compound  system  theory  remark  result
amorphous Ta2O5 with 4.7 OH per nm²  reaction O-H* + MoO2Cl2 → O-MoOCl2(OH)* at a full inhibitor layer of butylphosphonic acid (bound by BuPO3H2 + OH* → PC4H10O3* + H2O; 4.7 per nm²), less one molecule per cell,, 1.27 nm² cell  ωB97M-V//r²SCAN+rVV10  not checked against measurements; a surface atom is drawn up, over an unknown barrier; an unconfirmed saddle; one patch of a glass that a learned potential made; the reference layer relaxed to a lower form; the slab has a lower form  transition-state level, with the zero of energy at the separated reactants 1.27 eV; activation energy Ea referenced to the adsorbed state 2.57 eV; change in transition-state energy on inhibition, inhibited minus uninhibited, most favourable site on each surface 2.63 eV
bare Cu(111) surface  reaction [C5H7O2]* + Hf(OtBu)4 → OtBu* + [C5H7O2]Hf(OtBu)3* (Hf(OtBu)4 = tetrakis(tert-butoxo)hafnium) at a full inhibitor layer of acetylacetone (enol) (bound by Hacac → C5H7O2* + ½ H2; 2.7 per nm²), cell footprint 1.48 nm²  r²SCAN+rVV10  not checked against measurements; from a constrained structure, not a true saddle  transition-state level, with the zero of energy at the separated reactants 0.72 eV; activation energy Ea referenced to the adsorbed state 1.48 eV
non-crystalline SiO2 with 4.1 surface OH groups per square nanometer  reaction O-H* + Ru(acac)2(CO)2 → O-Ru(acac)(CO)2* + Hacac (Ru(acac)2(CO)2 = bis(acetylacetonato)dicarbonylruthenium) at a full inhibitor layer of bis(dimethylamino)dimethylsilane (bound by SiMe2(NMe2)2 + H* → SiC4H12N* + C2H7N; 2.1 per nm²), less one molecule per cell,, cell footprint 1.45 nm²  optB88-vdW//r²SCAN+rVV10  not checked against measurements; one patch of a glass that a learned potential made; the reference layer relaxed to a lower form; the slab has a lower form  transition-state level, with the zero of energy at the separated reactants 0.34 eV; activation energy Ea referenced to the adsorbed state 1.87 eV; change in transition-state energy on inhibition, inhibited minus uninhibited, most favourable site on each surface 0.85 eV; reaction energy from the separated reactants to the adsorbed products -0.40 eV; net reaction energy with reactants and products at infinite separation 0.72 eV
bare Ru(0001) surface  reaction [C4H10O3P]H* + Ru(EtCp)2 → [C4H10O3P]Ru(EtCp)* + EtCpH (Ru(EtCp)2 = bis(ethylcyclopentadienyl)ruthenium) at a full inhibitor layer of butylphosphonic acid (bound by BuPO3H2 → PC4H10O3* + ½ H2; 5.7 per nm²), less one molecule per cell,, cell footprint 1.57 nm²  r²SCAN+rVV10  not checked against measurements; from a constrained structure, not a true saddle; the reference layer relaxed to a lower form  transition-state level, with the zero of energy at the separated reactants 3.58 eV; activation energy Ea referenced to the adsorbed state 4.29 eV